Computed values

| compound | space group | system | functional | remark | result |
|---|---|---|---|---|---|
| monoclinic HfO₂ | - | complex of a Zr substitutional on Hf and a La substitutional on Hf (Zr_Hf–La_Hf), total spin moment of 1 μB in the 0 charge state and 0 μB in the -1 charge state | HSE | - | ε(0/-1) − Ev 0.76 eV; Ec − ε(0/-1) 4.96 eV |
| GaN | - | complex of a Fe substitutional on Ga and a Cd substitutional on Ga (Fe_Ga–Cd_Ga), charge-state-specific ground-state geometry | DD-r²SCAN | its two charges lie on unlike sites or axes; not checked against measurements | ε(0/-1) − Ev 0.99 eV; pressure coefficient of the (0/-1) transition level relative to the valence band maximum 7 meV/GPa; pressure coefficient of the (0/-1) transition level relative to the conduction band, as depth below the CBM 30 meV/GPa |
| ZnTe | F-43m | Bi on Te's site | HSE | spin-orbit coupling matters here, and is left out; not checked against measurements | ε(+1/0) − Ev 0.14 eV; Ec − ε(+1/0) 2.19 eV; ε(0/-1) − Ev 0.56 eV; Ec − ε(0/-1) 1.76 eV |
| rhombohedral AlLaO₃ | - | Ti substitutional on La (Ti_La) | HSE | less sure for a partly filled d or f shell; r2SCAN misplaces the host's 4f levels; the host's gap may be too narrow; this method missed its lab check | ε(+1/0) − Ev 2.48 eV; Ec − ε(+1/0) 3.00 eV; ε(0/-1) − Ev 3.98 eV; Ec − ε(0/-1) 1.50 eV |